Calculated properties

ordered Hf0.5Zr0.5O2 (P-4m2, #115), +0.5% biaxial strain in the (001) plane by PBE -> minimum optical phonon frequency ω_min at the Γ point (imaginary modes negative) 53.41 cm^-1
ordered In0.5Al0.5BAs2 (R3m, #160) by PET-MAD-S 1.6 (machine-learned potential) -> minimum optical phonon frequency ω_min at the Γ point (imaginary modes negative) 42.54 cm^-1